Simulation summary

* cubic Al4 Au7 Hf4 Pt1 (F-43m), two widely spaced dopants: DFT (PBEsol) (remark: doubtful) interaction energy of the pair (negative for attraction) 0.281 eV